Computed values

amorphous InGaZnO4 quenched at 270 K/ps, In atom (bonded to 5 O; to 6 O without the defect; 2.50 Å from the defect) at an O vacancy (charge +2; the missing O was bonded to 3 In; nearest metals In at 2.3 Å, In at 2.5 Å, In at 2.7 Å, In at 3.2 Å and Ga at 3.5 Å) by LAK on r²SCAN geometries (remark: such values missed their lab check, which had only other elements; a learned potential made the glass) → ¹¹⁵In quadrupolar coupling constant C_Q -252 MHz